Calculated properties

KZnSbTe3 [P2_1/m] by r2SCAN+rVV10 → electrons per atom (filled shells, Sb 5p) 2.7, electrons per atom (filled shells, Te 5s) 1.9, band centre from the valence band top (filled shells, Te 5s) -10.73 eV, electrons per atom (filled shells, Te 5p) 4.7, band centre from the valence band top (filled shells, Te 5p) -2.10 eV
Ta3AsSe3 [P6_3/m] by r2SCAN meta-GGA → electrons per atom (filled shells, Se 4p) 4.3, band centre from the Fermi level (filled shells, Se 4p) -4.16 eV
Y5Au [C2/m] by r2SCAN meta-GGA → electrons per atom (filled shells, Y 4d) 2.1, band centre from the Fermi level (filled shells, Y 4d) -1.08 eV, electrons per atom (filled shells, Au 5d) 9.5, band centre from the Fermi level (filled shells, Au 5d) -5.07 eV
barium gold aluminum silicide BaAuAl2Si [I4mm] by r2SCAN meta-GGA → electrons per atom (filled shells, Ba 5p) 5.9, band centre from the Fermi level (filled shells, Ba 5p) -13.33 eV, electrons per atom (filled shells, Au 5d) 9.6, band centre from the Fermi level (filled shells, Au 5d) -5.55 eV, electrons per atom (filled shells, Al 3p) 2.3, band centre from the Fermi level (filled shells, Al 3p) -3.58 eV
AgAuZn3 [Cmcm] by r2SCAN meta-GGA → electrons per atom (filled shells, Ag 4d) 9.9, band centre from the Fermi level (filled shells, Ag 4d) -4.95 eV, electrons per atom (filled shells, Au 5d) 9.8, band centre from the Fermi level (filled shells, Au 5d) -5.10 eV, electrons per atom (filled shells, Zn 3d) 10, band centre from the Fermi level (filled shells, Zn 3d) -7.85 eV
CuGaSn [R-3m] by r2SCAN meta-GGA → electrons per atom (filled shells, Cu 3d) 9.7, band centre from the Fermi level (filled shells, Cu 3d) -3.86 eV, electrons per atom (filled shells, Ga 4s) 1.3, band centre from the Fermi level (filled shells, Ga 4s) -6.20 eV, electrons per atom (filled shells, Ga 4p) 2.1, band centre from the Fermi level (filled shells, Ga 4p) -3.90 eV
Cr(NH3)3Br3 [P-1] by r2SCAN+U+rVV10 → electrons per atom (filled shells, Cr 3d) 4.3, band centre from the valence band top (filled shells, Cr 3d) -1.88 eV, electrons per atom (filled shells, N 2p) 4.3, band centre from the valence band top (filled shells, N 2p) -5.66 eV, electrons per atom (filled shells, H 1s) 0.5, band centre from the valence band top (filled shells, H 1s) -6.80 eV
Sc8As3Se4 [C2/m] by r2SCAN meta-GGA → electrons per atom (filled shells, Se 4p) 4.7, band centre from the Fermi level (filled shells, Se 4p) -5.10 eV
thallium cobalt chloride Tl6CoCl8 [R-3m] by r2SCAN+U+rVV10 → electrons per atom (filled shells, Tl 6s) 1.9, band centre from the valence band top (filled shells, Tl 6s) -3.56 eV, electrons per atom (filled shells, Tl 6p) 0.8, electrons per atom (filled shells, Co 3d) 7.2, band centre from the valence band top (filled shells, Co 3d) -3.61 eV, electrons per atom (filled shells, Cl 3p) 5.5
barium gallium oxide Ba3GaO [Pnma] by r2SCAN+rVV10 → electrons per atom (filled shells, Ba 5p) 5.9, band centre from the Fermi level (filled shells, Ba 5p) -13.80 eV, electrons per atom (filled shells, Ga 4s) 1.6, band centre from the Fermi level (filled shells, Ga 4s) -5.22 eV, electrons per atom (filled shells, Ga 4p) 3.2, band centre from the Fermi level (filled shells, Ga 4p) -0.55 eV
Hg3SiO2F6 [P-3m1] by r2SCAN+rVV10 → electrons per atom (filled shells, Hg 5d) 9.8, band centre from the valence band top (filled shells, Hg 5d) -4.25 eV, electrons per atom (filled shells, Si 3p) 0.6, band centre from the valence band top (filled shells, Si 3p) -4.78 eV, electrons per atom (filled shells, O 2p) 5.1, band centre from the valence band top (filled shells, O 2p) -2.44 eV
Sc2Fe3Al [R-3m] by r2SCAN meta-GGA → electrons per atom (filled shells, Sc 3d) 1.9, band centre from the Fermi level (filled shells, Sc 3d) -1.55 eV, electrons per atom (filled shells, Fe 3d) 6.8, band centre from the Fermi level (filled shells, Fe 3d) -2.16 eV, electrons per atom (filled shells, Al 3p) 2.7, band centre from the Fermi level (filled shells, Al 3p) -2.73 eV